Calculated properties

At the r2SCAN+rVV10 level, nickel-doped Hf0.5Zr0.5O2, antipolar orthorhombic phase (Pbca), 9.38% of cation sites doped, 4.69% of oxygen sites vacant as compensation (cell and ions relaxed to zero stress, single Zr15Hf14Ni3O61 SQS cell) (remark: an electronic state is unsure) shows an effective coordination number of Ni of 5.1, a d_mean(Ni), bond length of 2.050 Å, an effective coordination number of Hf of 6.6, a d_mean(Hf), bond length of 2.120 Å, an effective coordination number of Zr of 6.6 and a d_mean(Zr), bond length of 2.142 Å.